{"formula": "amorphous In-Ga-Zn-O (In:Ga:Zn = 4:2:3)", "case": "O atom (bonded to 1 In and 2 Ga; 2.03 Å from the defect) at interstitial H (charge -1; as a hydroxyl; nearest metals Zn at 2.6 Å, In at 2.6 Å, In at 2.7 Å, Ga at 2.8 Å and Ga at 3.1 Å)", "xc": "HSE06 on r²SCAN geometries", "remark": "such values missed their lab check; a learned potential made the glass; it may ionize in a larger cell; metals trap two of the electrons, and in HSE06 such forms are almost never as stable as charge +1", "quadrupole coupling C_Q of ¹⁷O [MHz]": -4.57}
{"formula": "HfZrO₄ (HZO)", "sg": "Pc, No. 7", "case": "Al dopant on a Zr site, polar orthorhombic phase, Hf and Zr in alternate (001) planes, charge +1, spin 1, about C1 symmetry, nucleus: Hf with 7 O at 2.09 to 2.21 Å, 2.17 Å from the atom with the most spin", "xc": "PBEsol on HSE06 geometries", "remark": "a lower, rearranged state exists", "net spin on the atom (in its Voronoi cell) [electrons]": -0.011}
{"formula": "amorphous gallium-zinc oxide (5:1 Ga:Zn)", "case": "Ga atom (neighbours O at 1.84, 1.93, 2.10, 2.15 and 2.26 Å; H at 1.68 Å; nearest metal Ga at 2.93 Å; 1.68 Å from the defect) at interstitial H (charge -1; as H on metal; nearest metals Ga at 1.7 Å, Ga at 2.0 Å, Ga at 2.2 Å, Ga at 2.7 Å and Ga at 2.9 Å)", "xc": "LAK on r²SCAN geometries", "remark": "such values missed their lab check; a learned potential made the glass; usually not the lowest form at this charge", "quadrupole coupling C_Q of ⁷¹Ga [MHz]": -30.1, "field-gradient asymmetry η": 0.69}
{"formula": "reaction of gaseous TiBr₄ with 4 SiH₂I₂(g) to give solid TiSi₂, 2 SiI₂(g), 4 HBr(g) and 4 HI(g)", "xc": "ωB97M-V with measured sublimation enthalpies and rev-vdW-DF2's formation energy of the solid", "remark": "this method missed its lab check", "reaction enthalpy at 298 K [eV]": 7.00}
{"formula": "N-for-O substitution in amorphous In-Zn oxide with 2 In to every 1 Zn", "case": "O site, originally CN = 3 with r(O–In) = 2.05, 2.11, 2.13 Å", "xc": "HSE06", "remark": "a learned potential made the glass; not checked against measurements, and a related check on crystals missed; the RPA puts such levels lower in energy; one site in one model", "transition level below conduction band (+1/-1) [eV]": 0.49}
{"formula": "CFC(O)O on Ir(111)", "xc": "rev-vdW-DF2", "shortest bond from adsorbate O to surface Ir [Å]": 2.01, "shortest bond from adsorbate C to surface Ir [Å]": 2.07, "longest O-C bond length within the adsorbate [Å]": 1.33, "C-C bond length within the adsorbate [Å]": 1.53, "C-F bond length within the adsorbate [Å]": 1.39}
{"formula": "F on O's site in amorphous In-Ga-Zn oxide (In:Ga:Zn = 10:1:1)", "case": "at an O site originally bonded to In at 2.15 Å, In at 2.15 Å, In at 2.21 Å, In at 2.21 Å", "xc": "HSE06", "remark": "a learned potential made the glass; not checked against measurements; one site in one model", "reaction energy of filling the O vacancy (negative if favourable) (from ½F2, charge 0 when empty and +1 when filled, Fermi level at the conduction band minimum) [eV]": -4.56, "reaction energy of filling the O vacancy (negative if favourable) (from ½F2, charge +2 when empty and +1 when filled, Fermi level at the conduction band minimum) [eV]": -4.86}
{"formula": "Ba-doped tetragonal (P42/nmc) HfO₂ with Ba on 3.12% of cation sites and compensating vacancies on 1.56% of O sites", "case": "εxx = εyy = +1% referred to the polar phase's (001) plane, this phase's own lowest-energy orientation, one SQS realization, Hf₃₁BaO₆₃", "xc": "r²SCAN+rVV10", "remark": "the tetragonal cell is distorted, and is tetragonal only on average", "density [g/cm³]": 10.167, "effective polar phonon frequency [cm-1]": 229}
{"formula": "wurtzite Ga₀.₇₅Sc₀.₂₅N doped with 12.5% Y on the cation sites", "case": "0 GPa, Ga₃₀Sc₁₂Y₆N₄₈ quasirandom supercell, single configuration", "xc": "r²SCAN+rVV10", "remark": "this method missed its lab check", "optical permittivity perpendicular to c": 5.89, "optical permittivity along c": 6.05}
{"formula": "melt-quenched amorphous InGaZnO₄ (quench rate 270 K/ps)", "case": "H atom (neighbours Ga at 1.67 Å (which has 4 O), Ga at 1.81 Å (4 O); nearest O at 2.28 and 2.35 Å) at interstitial H (charge -1; as H on metal; nearest metals Ga at 1.7 Å, Ga at 1.8 Å, Ga at 2.5 Å, In at 2.8 Å and Ga at 3.2 Å)", "xc": "HSE06 on r²SCAN geometries", "remark": "such values missed their lab check, which had only other elements; a learned potential made the glass; usually not the lowest form at this charge; includes a lasting rearrangement of the glass", "quadrupole coupling C_Q of ²H [MHz]": 0.055, "field-gradient asymmetry η": 0.67}
{"formula": "gaseous BH2(NMe2)", "case": "name: (dimethylamino)borane", "xc": "B2GP-PLYP-D3(BJ)//ωB97X-D3(BJ)", "remark": "not checked against measurements", "adiabatic ionization energy [eV]": 9.16}
{"formula": "cation-codoped polar orthorhombic HfO₂ containing La (3.12% of cation sites) and Nb (3.12% of cation sites)", "case": "0 GPa, one Hf₃₀LaNbO₆₄ quasirandom supercell, spatially uniform +P to −P switching, tetragonal pathway", "xc": "r2SCAN", "remark": "the same calculation in r2SCAN+rVV10 missed its lab check; real films switch at far lower fields", "intrinsic coercive field from the path's steepest slope (forward) [MV/cm]": 18.6, "intrinsic coercive field from the path's steepest slope (backward) [MV/cm]": 14.7}
{"formula": "clean Cu(111) surface", "case": "reaction RuO4 → RuO3* + O* at a full inhibitor layer of aniline (bound by aniline → C6H6N* + ½ H2; 5.4 per nm²), less one molecule per cell,, 10 Pa gas pressure, 1.48 nm² cell", "xc": "transition-state theory on rev-vdW-DF2//r²SCAN+rVV10", "remark": "not checked against measurements; from a constrained structure, not a true saddle; the rate leaves out the wait in a deeper state, so may be far too fast; the top may be a constrained point on the way into the layer; with estimated vibrations", "log10 of the reverse rate constant in s⁻¹ (250 °C)": -5.8, "log10 of the reaction probability per collision (250 °C)": -10.2}
{"formula": "the gas-phase dissociative electron attachment e⁻ + InO(OH) → InO⁻ + OH", "xc": "PBE0-D3(BJ)//ωB97X-D3(BJ)", "remark": "not checked against measurements", "thermochemical threshold energy at 0 K [eV]": 0.78}
{"formula": "diamond cubic Si", "sg": "Fd-3m", "case": "interstitial Br, in the lowest form on its migration path", "xc": "PBEsol", "remark": "a rival form or path lies close; the same calculation in r2SCAN missed its lab check", "lowest principal value of the elastic dipole (positive if it expands the crystal) (charge +1, Fermi level at the valence band top) [eV]": 4.9, "middle principal value of the elastic dipole (positive if it expands the crystal) (charge +1, Fermi level at the valence band top) [eV]": 7.0, "highest principal value of the elastic dipole (positive if it expands the crystal) (charge +1, Fermi level at the valence band top) [eV]": 26.8}
{"formula": "Si(001)-(2×1)-H surface", "case": "reaction BCl3(g) + H* → BCl2* + HCl(g) (exchange with a surface group; the two bonds swap partners) at a surface Ge atom next to Ge, A = 2.36 nm² per surface cell", "xc": "transition-state theory on rev-vdW-DF2//r²SCAN+rVV10", "remark": "not checked against measurements", "log10 of the rate of crossing the barrier in s⁻¹ (from the gas at 1 Torr, per free site, 400 °C)": -5.8, "log10 of the rate of crossing the barrier in s⁻¹ (from the gas at 1 Torr, per free site, 600 °C)": -3.8, "log10 of the rate of crossing the barrier in s⁻¹ (from the gas at 1 Torr, per free site, 800 °C)": -2.6, "log10 of the rate of crossing the barrier in s⁻¹ (from the gas at 1 Torr, per free site, 1000 °C)": -1.7, "log10 of the rate constant of crossing the barrier in s⁻¹ (from the adsorbed state, 400 °C)": 3.1, "log10 of the rate constant of crossing the barrier in s⁻¹ (from the adsorbed state, 600 °C)": 5.2}
{"formula": "amorphous SiBCN with 8% H (modelled as Si28B24N54C8H10)", "case": "reaction Si-C + HF → Si-F + H-C of one molecule with one Si-C bond, lowest found in a search over such bonds", "xc": "PBE0-D3(BJ) on r²SCAN+rVV10 geometries", "remark": "barely checked against measurements; the glass is a bond-switching model; this glass's gap and easiest reactions may be those of defects; probably about 0.2 eV too low, to judge by coupled cluster on molecules; the molecule may have easier ways to react; the attacked bond doesn't fully break", "transition-state energy (relative to the free gas and the empty glass) [eV]": -0.40}
{"formula": "amorphous indium-gallium oxide (1:1 In:Ga)", "case": "O atom (bonded to 1 In and 3 Ga at 1.92 to 2.19 Å), quenched structure 1, no defects", "xc": "HSE06 on r²SCAN geometries", "remark": "such values missed their lab check; a learned potential made the glass; the sign means little, as η is near 1", "quadrupole coupling C_Q of ¹⁷O [MHz]": 1.59}
{"formula": "cobalt interstitial in amorphous Si₃N₄", "case": "total cell charge -1, mean over cells of the lowest-energy site", "xc": "r2SCAN", "remark": "a learned potential made the glass; the guest binds to a flaw of the glass in some cells", "Bader charge of Co [e]": 0.32, "net spin moment [μB]": 1.5}
{"formula": "the gas-phase dissociative ionization e⁻ + AlMe2(acac) → AlMe(acac) + CH3⁺ + 2 e⁻", "case": "acac: acetylacetonato", "xc": "PBE0-D3(BJ)//ωB97X-D3(BJ)", "remark": "not checked against measurements", "thermochemical threshold energy at 0 K [eV]": 13.60}
{"formula": "Zn_Ni defect 2.1 Å beneath the Al/Ni-terminated (110) surface of NiAl", "xc": "rev-vdW-DF2", "height of Zn above the clean surface's top atoms [Å]": -2.00, "displacement of Zn from the lattice site [Å]": 0.14, "distance from Zn to the nearest Al [Å]": 2.56, "distance from Zn to the nearest Ni [Å]": 2.70, "Bader charge of Zn [e]": -0.76, "largest displacement of a host atom [Å]": 0.20}
{"formula": "4H-silicon carbide", "case": "Hg dopant on a Si site, h configuration on the Si sublattice, M(q = +1) = 3 μ_B, M(q = 0) = 2 μ_B", "xc": "HISS", "remark": "such values missed their lab check", "relaxation energy (charge +1, from the geometry of charge 0) [eV]": 0.30, "Huang Rhys factor (charge +1, from the geometry of charge 0)": 6.8, "effective phonon energy (charge +1, along the +1/0 configuration coordinate) [meV]": 34, "relaxation energy (charge 0, from the geometry of charge +1) [eV]": 0.32, "Huang Rhys factor (charge 0, from the geometry of charge +1)": 7.0, "effective phonon energy (charge 0, along the +1/0 configuration coordinate) [meV]": 37}
{"formula": "bulk crystalline ZrF₄", "sg": "C2/c", "case": "etch reaction ZrF4(s) + 4 HBr(g) → ZrBr4(g) + 4 HF(g)", "xc": "HSE06-D3(BJ)//r²SCAN+rVV10", "remark": "only r2SCAN+rVV10 has a lab check's verdict", "overall reaction energy per atom removed [eV]": 2.69}
{"formula": "surface reaction SiCl₂OH_ads → SiCl₂_ads + OH_ads on Mo₃Si(110), Si termination", "xc": "r²SCAN+rVV10//rev-vdW-DF2", "remark": "the same calculation in rev-vdW-DF2 missed its lab check", "activation barrier from the adsorbed reactant [eV]": 0.64}
{"formula": "SiH2(NHtBu)2 adsorbed on hydroxylated monoclinic ZrO2(-111), with 4.5 bridging OH per nm²", "case": "coverage 0.75 per nm², intact", "xc": "r²SCAN+rVV10", "remark": "a bond of the surface opens", "net Bader charge on the adsorbate [e]": 0.21, "vacuum level shift on adsorption [eV]": -0.31}
{"formula": "breakdown of Ti(NH₂)I₂ already adsorbed on N/Ti-terminated TiN(100) into TiI₂* and NH₂*", "xc": "r²SCAN+rVV10//rev-vdW-DF2", "remark": "the same calculation in rev-vdW-DF2 missed its lab check", "activation barrier from the adsorbed reactant [eV]": 1.37}
{"formula": "layer of (100)-oriented o-Hf₀.₅Zr₀.₅O₂ with an amorphous SiO₂ underlayer", "case": "O atom (bonded to 2 Si at 1.60 to 1.61 Å with an angle of 131°; 4.4 Å from the defect's centre; 2.0 Å into the amorphous SiO2 from the interface) at an O vacancy (charge +2; 0.7 Å into the amorphous SiO2 from the interface) in a stack", "xc": "PBEsol ΔSCF on HSE06 geometries", "remark": "atoms' shifts narrowly missed their lab check; one small model of the interface; the alloy is an ordered stand-in; atoms move off their sites", "final-state (screening) part of the O 1s shift (relative to the same atom without the defect) [eV]": 0.89}
{"formula": "aqueous-phase oxidation of GeH(GeH₃)₂-SiH₃ (a cluster representing SiGe) at the Ge-Si bond by the HO₂⁻ ion", "case": "microsolvated by 3 additional H2O, c(etchant) = 1 mol/L, oxidation in multiple steps", "xc": "ωB97M-V/C-PCM//B3LYP-D4", "remark": "this method missed its lab check; ωB97M-V's barriers for Ge and SiGe are far above those from measured etch rates", "Gibbs energy barrier at 25 °C (largest rise from the reactants or any minimum reached first) [kJ/mol]": 36.7, "log10 of the Eyring rate per bond in s⁻¹ (25 °C, 1 mol/L of etchant)": 6.4}
{"formula": "O⁻ + PF₃ dissociation channel of isolated POF₃⁻", "xc": "ωB97M-V//ωB97X-D3(BJ)", "remark": "not checked against measurements", "dissociation energy at 0 K [eV]": 4.11}
{"formula": "amorphous In-Ga-Zn-O (In:Ga:Zn = 5:1:3)", "case": "O atom (bonded to 3 In and 1 Zn; 3.48 Å from the defect) at an O vacancy (charge 0; the missing O was bonded to 2 In and 1 Zn; nearest metals In at 1.4 Å, In at 2.1 Å, Zn at 2.2 Å, In at 3.2 Å and Zn at 3.3 Å)", "xc": "r2SCAN", "remark": "not checked against measurements; a learned potential made the glass; with the core hole its sign may differ", "initial-state O 1s binding-energy shift (relative to its element's mean in the defect-free film) [eV]": -0.08, "initial-state O 1s binding-energy shift (relative to the same atom without the defect) [eV]": -0.02}
{"formula": "aqueous [Sn(OH)2(H2O)4]²⁺", "case": "octahedral, singlet", "xc": "B3LYP-D4/C-PCM with no outer waters", "highest harmonic wavenumber [cm-1]": 3772}
{"formula": "a-SiO₂ slab with 4.1 surface OH per nm²", "case": "reaction C5H13O3Si* + H* → C5H14O3Si at a full inhibitor layer of trimethoxy(propyl)silane (bound by Si(nPr)(OMe)3 + H* → SiC5H13O2* + CH4O; 2.8 per nm²), A = 1.45 nm² per cell", "xc": "r²SCAN+rVV10", "remark": "this method missed its lab check on layers' densities and losses; one patch of a glass that a learned potential made; the slab has a lower form", "reaction energy (to the adsorbed products) [eV]": 2.75, "reaction energy (to the separated products) [eV]": 3.75, "desorption energy of the gaseous product [eV]": 1.00}